DFT results

LDA on r2SCAN+rVV10 geometries predicts that an isolated slab with 6 metal-atom layers built from bulk ferroelectric Pca21 ZrO₂ in the (001) orientation (polar axis along c, uptake of 1 HCl per face per 27 Å² cell, face polarity as cut) (remark: not checked against measurements) has a ΔE_bulk of the parent phase relative to the m-phase (P21/c) of 40.1 meV per cation.
r2SCAN+rVV10 gives an isolated HfO₂(011) slab of 5 cation layers cleaved from the bulk polar orthorhombic Pmn21 phase (indexed on a 3.4 × 5.1 × 3.8 Å cell, in-plane lattice relaxed, with areas as cut, bare, faces named by its polarization as cut) (remark: not checked against measurements) a ΔE_bulk of the parent phase relative to the m-phase (P21/c) of 109.9 meV per cation.
r2SCAN on r2SCAN+rVV10 geometries gives an isolated slab with 10 metal-atom layers built from bulk ferroelectric Pca21 Hf₀.₅Zr₀.₅O₂ in the (101) orientation (spontaneous polarization along c, Hf/Zr/Hf/Zr plane sequence, bare slab) (remark: not checked against measurements) a ΔE_bulk of the parent phase relative to the m-phase (P21/c) of 54.6 meV per cation and an electron potential energy in vacuum outside the positive polar surface minus that outside the negative one of -2.77 eV.